First-principles data

HSE06 gives the (001) surface of PdHg (space group P213) (13.0 Å film) a work function of 4.40 eV. r2SCAN gives PtZn3(1 0 0) surface (space group #59) (6.5 Å film) (remark: doubtful) a work function of 4.71 eV. r2SCAN+rVV10 predicts that TaNiAl2(1 1 0) surface (space group #123) (4.0 Å film) (remark: doubtful) has a work function of 4.43 eV. SG4 predicts that CaLa3Pt2(1 1 0) surface (space group #26) (4.3 Å film) has a work function of 2.61 eV. HSE06 gives a (110) film of Fe2Ge (about 11 Å thick, with Co for the outermost Fe) a work function of 4.46 eV. HSE06 gives the (010) surface of La3Au2As4 (space group C2/m) (8.4 Å film) a work function of 4.11 eV. r2SCAN predicts that Au3Ag4(0 1 0) surface (space group #71) (10.2 Å film) has a work function of 4.50 eV. PBEsol gives TaPd5Al4(1 1 0) surface (space group #123) (6.3 Å film) a work function of 4.72 eV. r2SCAN gives AuCu I(1 0 1) surface (6.6 Å film) a work function of 4.93 eV. r2SCAN predicts that a (101)-oriented slab of Ca5Ag4Zn (about 7 Å thick ({510} on the underlying cubic axes)) has a work function of 3.17 eV. LDA gives TaVSi(0 0 1) surface (space group #62) (7.8 Å film) a work function of 4.38 eV. r2SCAN gives HfMn4P2(0 0 1) surface (space group #136) (9.0 Å film) a work function of 4.42 eV.